Simulation summary

dehydrated surface of amorphous SiO<sub>2</sub> bearing strained, exposed Si centers and 1.4 free OH groups per square nanometer, butanethiol adsorbed, simulation cell cross-section 1.45 nm² by rev-vdW-DF2//r²SCAN+rVV10 (remark: not checked against measurements; one patch of a glass that a learned potential made; the slab has a lower form) → molecular adsorption energy (negative if bound) -1.13 eV